Task: estimate the PBEsol on HSE06 geometries result for an O vacancy (charge +2; 1.8 Å into the amorphous HfO2 from the interface; nearest its centre are O at 1.8 Å, Hf at 2.2 Å and O at 2.4 Å) in a stack of amorphous HfO2 on amorphous InGaZnO4 (remark: atoms' shifts narrowly missed their lab check; one small model of the interface).
Answer: defect-induced initial-state O 1s CLS of a single atom at 2.7 Å from the centre of the defect 0.49 eV, defect-induced O 1s BE shift without final-state effects (one atom 2.8 Å from the defect center, lower signed value of the 2 site types there) 0.35 eV, defect-induced initial-state O 1s binding-energy shift for one atom 2.8 Å from the defect center (higher-valued of 2 site types at that distance) 0.43 eV, defect-induced initial-state O 1s CLS of a single atom at 2.9 Å from the centre of the defect 0.29 eV, defect-induced initial-state Hf 4f CLS of a single atom at 3.0 Å from the centre of the defect 0.20 eV and defect-induced initial-state O 1s CLS of a single atom at 3.2 Å from the centre of the defect 0.25 eV

Task: estimate the PBEsol on r2SCAN geometries result for H on O's site (2.0 Å into the amorphous SiO2 from the electrode's outer plane; nearest its centre are H at 0.0 Å, Si at 1.5 Å and Ti at 2.1 Å) in a stack of amorphous SiO2 between TiN(001) electrodes with 1.7 more O per nm² (remark: atoms' shifts narrowly missed their lab check; one small model of the interface).
Answer: defect-induced initial-state O 1s CLS of a single atom at 3.0 Å from the centre of the defect -0.37 eV, defect-induced initial-state N 1s CLS of a single atom at 3.0 Å from the centre of the defect 0.01 eV, defect-induced initial-state Si 2p CLS of a single atom at 3.0 Å from the centre of the defect -0.16 eV and defect-induced initial-state Si 2p CLS of a single atom at 3.2 Å from the centre of the defect -0.05 eV

Q: What does PBEsol on r2SCAN geometries give for N on O's site (1.4 Å outside the electrode's outer plane; nearest its centre are N at 0.0 Å, Mo at 2.1 Å and Mo at 2.1 Å) in a stack of Mo(110)-electrode/monoclinic HfO2(010)/Mo(110)-electrode structure (remark: atoms' shifts narrowly missed their lab check; one small model of the interface)?
A: The defect-induced initial-state O 1s binding-energy shift for one atom 2.7 Å from the defect center (higher-valued of 2 site types at that distance) is 0.13 eV, the defect-induced initial-state O 1s CLS of a single atom at 2.9 Å from the centre of the defect is 0.11 eV, the defect-induced initial-state O 1s CLS of a single atom at 3.0 Å from the centre of the defect is -0.06 eV, the defect-induced initial-state O 1s CLS of a single atom at 3.5 Å from the centre of the defect is -0.05 eV, the defect-induced Mo 3d core-level binding energy shift (initial-state approximation, mean of 2 atoms at 3.6 Å from the defect centre) is -0.02 eV and the defect-induced initial-state Mo 3d CLS of a single atom at 3.7 Å from the centre of the defect is -0.01 eV.

Task: estimate the PBEsol on HSE06 geometries result for an O vacancy (charge -2; 3.4 Å into the monoclinic HfO2 from the interface; nearest its centre are Hf at 1.8 Å, Hf at 2.0 Å and Hf at 2.1 Å) in a stack of monoclinic HfO2(001)/amorphous SiO2 stack (remark: atoms' shifts narrowly missed their lab check; one small model of the interface).
Answer: defect-induced O 1s BE shift without final-state effects (one atom 3.5 Å from the defect center, lower signed value of the 2 site types there) -0.48 eV, defect-induced initial-state O 1s binding-energy shift for one atom 3.5 Å from the defect center (higher-valued of 2 site types at that distance) -0.39 eV and defect-induced initial-state Hf 4f CLS of a single atom at 3.6 Å from the centre of the defect -0.46 eV

Task: estimate the PBEsol on HSE06 geometries result for an O vacancy (charge +2; 5.3 Å into the amorphous Al2O3 from the interface at the C face (000-1) of 4H-SiC; nearest its centre are Al at 2.0 Å, O at 2.2 Å and O at 2.5 Å) in a stack of Al2O3 on 4H-SiC(0001) (remark: atoms' shifts narrowly missed their lab check; one small model of the interface; includes a wider rearrangement of the stack).
Answer: defect-induced initial-state O 1s CLS of a single atom at 2.7 Å from the centre of the defect 0.65 eV, defect-induced Al 2p BE shift without final-state effects (one atom 2.9 Å from the defect center, lower signed value of the 2 site types there) 0.51 eV, defect-induced initial-state Al 2p binding-energy shift for one atom 2.9 Å from the defect center (higher-valued of 2 site types at that distance) 1.32 eV, defect-induced initial-state O 1s CLS of a single atom at 2.9 Å from the centre of the defect 0.35 eV, defect-induced O 1s BE shift without final-state effects (one atom 3.1 Å from the defect center, lower signed value of the 2 site types there) 0.45 eV and defect-induced initial-state O 1s binding-energy shift for one atom 3.1 Å from the defect center (higher-valued of 2 site types at that distance) 0.53 eV

Task: estimate the PBEsol on HSE06 geometries result for an O vacancy with added H (charge +3; 1.1 Å into the amorphous In3GaZn2O8 from the interface; nearest its centre are H at 0.0 Å, O at 1.0 Å and O at 1.7 Å) in a stack of all-amorphous HfO2-on-In3GaZn2O8 stack (remark: atoms' shifts narrowly missed their lab check; one small model of the interface; includes a wider rearrangement of the stack; atoms move off their sites; the passivant doesn't stay bonded at the defect).
Answer: defect-induced initial-state O 1s CLS of a single atom at 1.0 Å from the centre of the defect 0.97 eV, defect-induced initial-state O 1s CLS of a single atom at 1.7 Å from the centre of the defect 0.08 eV, defect-induced initial-state Zn 2p CLS of a single atom at 2.4 Å from the centre of the defect 0.37 eV, defect-induced initial-state In 3d CLS of a single atom at 2.6 Å from the centre of the defect 0.41 eV, defect-induced initial-state Zn 2p CLS of a single atom at 2.7 Å from the centre of the defect 0.66 eV and defect-induced initial-state O 1s CLS of a single atom at 2.8 Å from the centre of the defect 1.09 eV

Task: estimate the PBEsol on HSE06 geometries result for an O vacancy (charge 0; 2.9 Å into the amorphous HfO2 from the SiO2/HfO2 interface nearest the channel's upper face; nearest its centre are Hf at 2.1 Å, Hf at 2.1 Å and Hf at 2.2 Å) in a stack of HfO2/SiO2 gate stack on Si(110) (remark: atoms' shifts narrowly missed their lab check; one small model of the interface).
Answer: mean initial-state O 1s core-level shift (CLS) in binding energy due to the defect for 2 atoms at 2.6 Å from its centre (higher in value of 2 inequivalent sets there) 0.04 eV, defect-induced initial-state O 1s CLS of a single atom at 2.7 Å from the centre of the defect 0.08 eV, defect-induced initial-state O 1s CLS of a single atom at 2.8 Å from the centre of the defect 0.13 eV, defect-induced initial-state O 1s CLS of a single atom at 2.9 Å from the centre of the defect 0.08 eV, defect-induced O 1s BE shift without final-state effects (one atom 3.4 Å from the defect center, lower signed value of the 2 site types there) -0.11 eV and defect-induced initial-state O 1s binding-energy shift for one atom 3.4 Å from the defect center (higher-valued of 2 site types at that distance) -0.01 eV

Q: What does PBEsol on HSE06 geometries give for an O vacancy with added H (charge +1; 1.3 Å into the amorphous SiO2 from the interface; nearest its centre are H at 0.0 Å, O at 1.0 Å and O at 1.5 Å) in a stack of amorphous SiO2 on amorphous InGaZnO4 (remark: atoms' shifts narrowly missed their lab check; one small model of the interface; includes a wider rearrangement of the stack; atoms move off their sites; the passivant doesn't stay bonded at the defect; a lower structure may be missing)?
A: The defect-induced initial-state O 1s binding-energy shift for one atom 3.4 Å from the defect center (2nd highest value among 3 site types at that distance) is 0.21 eV, the defect-induced O 1s XPS binding energy shift in the initial-state approximation for the one atom of the highest-valued of 3 types located 3.4 Å from the center of the defect is 0.59 eV, the defect-induced O 1s BE shift without final-state effects (one atom 3.5 Å from the defect center, lower signed value of the 2 site types there) is -0.18 eV and the defect-induced initial-state O 1s binding-energy shift for one atom 3.5 Å from the defect center (higher-valued of 2 site types at that distance) is 0.23 eV.

Task: estimate the PBEsol on HSE06 geometries result for an O vacancy (charge 0; 5.3 Å into the amorphous HfO2 from the interface; nearest its centre are Hf at 2.0 Å, Hf at 2.0 Å and Hf at 2.1 Å) in a stack of HfO2 layer on the (001) surface of silicon (remark: atoms' shifts narrowly missed their lab check; one small model of the interface).
Answer: defect-induced initial-state O 1s CLS of a single atom at 3.7 Å from the centre of the defect 0.03 eV

Q: What does PBEsol on HSE06 geometries give for an O vacancy (charge 0; 4.5 Å into the orthorhombic Hf0.5Zr0.5O2 from the interface; nearest its centre are Zr at 2.0 Å, Hf at 2.1 Å and Zr at 2.2 Å) in a stack of o-phase Hf0.5Zr0.5O2(100) on an amorphous SiO2 layer (remark: atoms' shifts narrowly missed their lab check; one small model of the interface; the alloy is an ordered stand-in)?
A: The defect-induced O 1s core-level binding energy shift (initial-state approximation, mean of 2 atoms at 2.9 Å from the defect centre, lower-valued of 2 groups there) is 0.00 eV, the mean initial-state O 1s core-level shift (CLS) in binding energy due to the defect for 2 atoms at 2.9 Å from its centre (higher in value of 2 inequivalent sets there) is 0.09 eV, the defect-induced initial-state O 1s CLS of a single atom at 3.1 Å from the centre of the defect is 0.05 eV, the defect-induced initial-state O 1s CLS of a single atom at 3.2 Å from the centre of the defect is 0.00 eV, the defect-induced initial-state Hf 4f CLS of a single atom at 3.3 Å from the centre of the defect is -0.02 eV and the defect-induced initial-state Hf 4f CLS of a single atom at 3.4 Å from the centre of the defect is -0.09 eV.

Q: What does PBEsol on HSE06 geometries give for a C dangling bond (backed by three Si) (charge 0; spin moment 1 μB; 1.0 Å into the 4H-SiC from the interface at the C face (000-1) of 4H-SiC; nearest its centre are C at 0.0 Å, Si at 1.8 Å and Si at 1.9 Å) in a stack of nitrided SiO2 on the (0001) and (000-1) faces of 4H-SiC (remark: atoms' shifts narrowly missed their lab check; one small model of the interface)?
A: The defect-induced initial-state O 1s CLS of a single atom at 2.9 Å from the centre of the defect is 0.01 eV, the defect-induced initial-state C 1s CLS of a single atom at 3.0 Å from the centre of the defect is -0.03 eV, the defect-induced C 1s core-level binding energy shift (initial-state approximation, mean of 3 atoms at 3.1 Å from the defect centre) is -0.01 eV, the defect-induced N 1s core-level binding energy shift (initial-state approximation, mean of 2 atoms at 3.1 Å from the defect centre) is 0.00 eV, the defect-induced O 1s core-level binding energy shift (initial-state approximation, mean of 2 atoms at 3.2 Å from the defect centre) is -0.04 eV and the defect-induced initial-state Si 2p CLS of a single atom at 3.4 Å from the centre of the defect is -0.02 eV.

Task: estimate the PBEsol on HSE06 geometries result for an O vacancy (charge 0; 5.1 Å into the amorphous SiO2 from the interface; nearest its centre are Si at 1.3 Å, Si at 1.3 Å and O at 2.1 Å) in a stack of SiO2/Si3N4 interface (remark: atoms' shifts narrowly missed their lab check; one small model of the interface).
Answer: defect-induced initial-state O 1s CLS of a single atom at 3.9 Å from the centre of the defect -0.04 eV, defect-induced initial-state Si 2p CLS of a single atom at 4.0 Å from the centre of the defect 0.03 eV and defect-induced initial-state Si 2p CLS of a single atom at 4.1 Å from the centre of the defect 0.00 eV

Q: What does PBEsol on HSE06 geometries give for interstitial H (charge -1; 1.1 Å into the amorphous Al2O3 from the interface; nearest its centre are H at 0.0 Å, Ga at 1.6 Å and Al at 2.3 Å) in a stack of amorphous Al2O3 film on a β-Ga2O3(-201) substrate (remark: atoms' shifts narrowly missed their lab check; one small model of the interface; the glass has partly ordered)?
A: The defect-induced O 1s BE shift without final-state effects (one atom 3.4 Å from the defect center, lower signed value of the 2 site types there) is -0.54 eV, the defect-induced initial-state O 1s binding-energy shift for one atom 3.4 Å from the defect center (higher-valued of 2 site types at that distance) is -0.34 eV, the defect-induced initial-state Al 2p CLS of a single atom at 3.4 Å from the centre of the defect is -0.22 eV and the defect-induced initial-state Ga 2p CLS of a single atom at 3.5 Å from the centre of the defect is -0.54 eV.

Q: What does PBEsol on HSE06 geometries give for interstitial H (charge -1; 2.5 Å into the amorphous SiO2 from the SiO2/Hf0.5Zr0.5O2 interface nearest the channel's lower face; nearest its centre are H at 0.0 Å, Si at 1.5 Å and O at 2.3 Å) in a stack of Hf0.5Zr0.5O2/SiO2 gate stack on Si(001) (remark: atoms' shifts narrowly missed their lab check; one small model of the interface; atoms move off their sites)?
A: The defect-induced initial-state O 1s CLS of a single atom at 3.7 Å from the centre of the defect is -0.34 eV, the defect-induced initial-state Zr 3d CLS of a single atom at 3.8 Å from the centre of the defect is -0.01 eV and the defect-induced initial-state Si 2p CLS of a single atom at 3.8 Å from the centre of the defect is -0.21 eV.

Q: What does PBEsol on HSE06 geometries give for an O vacancy with added F (charge +1; 0.9 Å into the amorphous Al2O3 from the interface; nearest its centre are F at 0.0 Å, Al at 1.8 Å and Al at 1.9 Å) in a stack of Al2O3 on the As-terminated In0.5Ga0.5As(001) surface (remark: atoms' shifts narrowly missed their lab check; one small model of the interface; the alloy is an ordered stand-in)?
A: The defect-induced initial-state O 1s CLS of a single atom at 2.9 Å from the centre of the defect is 0.22 eV, the defect-induced initial-state O 1s CLS of a single atom at 3.1 Å from the centre of the defect is 0.42 eV, the defect-induced initial-state As 3d CLS of a single atom at 3.2 Å from the centre of the defect is 0.41 eV, the defect-induced initial-state Al 2p CLS of a single atom at 3.4 Å from the centre of the defect is 0.32 eV, the defect-induced initial-state Al 2p CLS of a single atom at 3.5 Å from the centre of the defect is 0.22 eV and the defect-induced initial-state In 3d CLS of a single atom at 3.5 Å from the centre of the defect is 0.28 eV.

Q: What does PBEsol on HSE06 geometries give for an O vacancy with added 2 H (charge +2; 1.7 Å into the amorphous InGaZnO4 from the interface; nearest its centre are H at 1.4 Å, O at 1.6 Å and Zn at 2.1 Å) in a stack of amorphous Al2O3 on amorphous InGaZnO4 (remark: atoms' shifts narrowly missed their lab check; one small model of the interface)?
A: The defect-induced initial-state O 1s CLS of a single atom at 5.9 Å from the centre of the defect is 0.57 eV.

Q: What does PBEsol on r2SCAN geometries give for an O vacancy (2.0 Å into the orthorhombic Hf0.5Zr0.5O2 from the electrode's outer plane that the polarization points towards; nearest its centre are W at 2.0 Å, O at 2.1 Å and Hf at 2.2 Å) in a stack of orthorhombic Hf0.5Zr0.5O2 sandwiched between W(001) electrodes (remark: atoms' shifts narrowly missed their lab check; one small model of the interface)?
A: The defect-induced O 1s core-level binding energy shift (initial-state approximation, mean of 2 atoms at 3.9 Å from the defect centre) is -0.01 eV, the defect-induced initial-state W 4f CLS of a single atom at 3.9 Å from the centre of the defect is -0.04 eV and the defect-induced initial-state Hf 4f CLS of a single atom at 4.0 Å from the centre of the defect is -0.24 eV.

Task: estimate the PBEsol on HSE06 geometries result for an O vacancy with added H (charge +3; 1.2 Å into the amorphous HfO2 from the interface; nearest its centre are H at 0.0 Å, O at 1.0 Å and O at 1.8 Å) in a stack of all-amorphous HfO2-on-Al2O3 stack (remark: atoms' shifts narrowly missed their lab check; one small model of the interface; includes a wider rearrangement of the stack; atoms move off their sites; the passivant doesn't stay bonded at the defect).
Answer: defect-induced initial-state O 1s CLS of a single atom at 1.0 Å from the centre of the defect 1.05 eV, defect-induced initial-state O 1s CLS of a single atom at 1.8 Å from the centre of the defect 0.25 eV, defect-induced initial-state Al 2p CLS of a single atom at 2.2 Å from the centre of the defect 0.73 eV, defect-induced initial-state O 1s CLS of a single atom at 2.3 Å from the centre of the defect 0.35 eV, defect-induced initial-state O 1s CLS of a single atom at 2.6 Å from the centre of the defect 0.76 eV and defect-induced initial-state Hf 4f CLS of a single atom at 2.6 Å from the centre of the defect 0.56 eV

Q: What does PBEsol on HSE06 geometries give for interstitial O (charge +1; spin moment 1 μB; 2.2 Å into the amorphous Al2O3 from the interface; nearest its centre are O at 0.0 Å, O at 1.3 Å and Al at 2.0 Å) in a stack of amorphous Al2O3 on amorphous InGa3Zn2O8 (remark: atoms' shifts narrowly missed their lab check; one small model of the interface; includes a wider rearrangement of the stack)?
A: The defect-induced O 1s BE shift without final-state effects (one atom 2.7 Å from the defect center, lower signed value of the 2 site types there) is 0.02 eV, the defect-induced initial-state O 1s binding-energy shift for one atom 2.7 Å from the defect center (higher-valued of 2 site types at that distance) is 0.58 eV, the defect-induced initial-state O 1s CLS of a single atom at 2.8 Å from the centre of the defect is 0.02 eV, the defect-induced initial-state In 3d CLS of a single atom at 2.9 Å from the centre of the defect is 0.03 eV, the defect-induced initial-state Al 2p CLS of a single atom at 3.1 Å from the centre of the defect is 0.32 eV and the defect-induced Al 2p BE shift without final-state effects (one atom 3.2 Å from the defect center, lower signed value of the 2 site types there) is 0.33 eV.

Task: estimate the PBEsol on HSE06 geometries result for a Ga dangling bond (backed by three N) with Si in place of the Ga (charge 0; 0.5 Å into the Al0.25Ga0.75N from the interface at the metal face (0001) of Al0.25Ga0.75N; nearest its centre are Si at 0.0 Å, N at 1.9 Å and N at 1.9 Å) in a stack of SiO2 on the polar faces of Al0.25Ga0.75N (remark: atoms' shifts narrowly missed their lab check; one small model of the interface).
Answer: defect-induced initial-state O 1s CLS of a single atom at 3.5 Å from the centre of the defect 0.03 eV and defect-induced initial-state N 1s CLS of a single atom at 3.6 Å from the centre of the defect -0.02 eV

Task: estimate the PBEsol on r2SCAN geometries result for an O vacancy (1.7 Å into the amorphous SiO2 from the electrode's outer plane; nearest its centre are Si at 1.1 Å, O at 1.9 Å and W at 2.0 Å) in a stack of W(110)/a-SiO2/W(110) MIM structure with 1.8 added oxygen atoms per nm² (remark: atoms' shifts narrowly missed their lab check; one small model of the interface; the stack has a lower, rebuilt form).
Answer: defect-induced initial-state O 1s CLS of a single atom at 2.9 Å from the centre of the defect 0.05 eV, defect-induced W 4f core-level binding energy shift (initial-state approximation, mean of 2 atoms at 3.1 Å from the defect centre) 0.06 eV, defect-induced initial-state Si 2p CLS of a single atom at 3.2 Å from the centre of the defect -0.09 eV, defect-induced initial-state Si 2p CLS of a single atom at 3.5 Å from the centre of the defect 0.03 eV, defect-induced initial-state Si 2p CLS of a single atom at 3.6 Å from the centre of the defect 0.03 eV and defect-induced W 4f core-level binding energy shift (initial-state approximation, mean of 2 atoms at 3.8 Å from the defect centre) 0.06 eV